Simulation summary

| Crystal | Symmetry | Case | Functional | Result | measured |
|---|---|---|---|---|---|
| Cl2Mg | Cmcm | - | PBE+D3(BJ) | ρ_calc 2.070 g/cm³; mean NN distance 2.415 angstrom; unit-cell edge length a 4.291 angstrom; cell length b 7.473 angstrom; c 9.527 angstrom; shortest Mg–X distance (X any atom) 2.382 angstrom | Cl2Mg (hexagonal, R-3m): density 2320 kg/m³, or 2.32 g/cm³ (298 K) |
| ordered Na0.5Li0.5TaO3 | Fm-3m | at a pressure of 2.5 GPa | r2SCAN | calculated minimum vertical band gap 2.840 eV | - |
| ordered GeSTe0.5Se0.5 | - | two-dimensional crystal, in-plane strain: +1.6%, biaxial | LDA | DOS near E_F (about ±0.2 eV) 0.308 states/eV per atom; strain energy per atom 5.287 meV per atom; mean normal membrane stress (tension positive) 1.621 N/m | - |
| ordered W0.5Mo0.5Co3 | P-6m2 | - | r2SCAN | DOS near E_F (about ±0.2 eV) 0.606 states/eV per atom; spin polarization near E_F 19.29 %; max. atomic spin moment m_s 0.841 Bohr magnetons | - |
| As2In3P4Sb3 | Cm | - | PBEsol | calculated bandgap energy 0.00 eV | - |
| WReS4 | P-6m2 | - | r2SCAN+D3(BJ) | DOS near E_F (about ±0.2 eV) 0.580 states/eV per atom | - |
| LiMg7 | P-6m2 | -1.5% equibiaxial strain in (0001) | PBEsol | unit-cell edge length a 6.238 angstrom; c 5.092 angstrom; ρ_calc 1.713 g/cm³; mean NN distance 3.103 angstrom; smallest first-neighbour distance of lithium 3.107 angstrom; longest Li–neighbour distance in the first coordination sphere 3.119 angstrom | - |
| ordered RuCl2.5Br0.5 | Amm2 | +1.5% equibiaxial strain in (001) | PBE+D3(BJ) | DOS near E_F (about ±0.2 eV) 0.761 states/eV per atom; ⟨σ_∥⟩ (tension positive) 1.014 GPa | - |